{"compound": "ScZrTe", "space_group": "No. 129", "method": "mBEEF", "cell volume per atom [Å3/atom]": 22.5}
{"compound": "scheelite SrWO4", "space_group": "I41/a", "method": "PBEsol", "cell volume per atom [Å3/atom]": 14.4}